TiSi2 (Cmcm), randomly placed Si vacancies, 6.1 per 100 lattice sites, or 9% of the Si sites; DFT-PBEsol; typical distance from Ti to the nearest Ti 3.19 Å; typical distance from Ti to the nearest Si 2.53 Å; typical distance from Si to the nearest Si 2.44 Å
TiSi (Pnma), random distribution of Si on the Ti sublattice, Ti-site fraction 12%, overall site fraction 6.2/100; DFT-PBEsol (remark: many defects may have changed form on relaxing); typical distance from Ti to the nearest Ti 3.15 Å; typical distance from Ti to the nearest Si 2.54 Å; typical distance from Si to the nearest Si 2.38 Å
HfN (Fm-3m), random distribution of Ti on the Hf sublattice, Hf-site fraction 6%, overall site fraction 2.9/100; DFT-PBEsol; typical distance from Ti to the nearest Ti 4.78 Å; typical distance from Ti to the nearest Hf 3.12 Å; typical distance from Ti to the nearest N 2.21 Å; typical distance from Hf to the nearest Hf 3.15 Å; typical distance from Hf to the nearest N 2.23 Å; typical distance from N to the nearest N 3.15 Å
Al2Ti (Cmmm), vacancies created by randomly removing Al atoms, Al-site fraction 9%, overall site fraction 6.2/100; DFT-PBEsol; typical distance from Ti to the nearest Ti 2.92 Å; typical distance from Ti to the nearest Al 2.71 Å; typical distance from Al to the nearest Al 2.72 Å